First-principles data

When AlB$_2$N$_3$ (P$\bar{4}$m2) (+0.5% isotropic strain within the (001) plane) is calculated with DFT (PBEsol), the energy relative to the unstrained cell is 0.636 meV/atom and the mean in-plane stress, positive in tension is 3.083 GPa. We ran PBEsol+SOC on SrTiN2 (P4/nmm) (remark: doubtful: it includes the strain energy of another functional's geometry) and found that its formation energy is -1.52 eV per atom.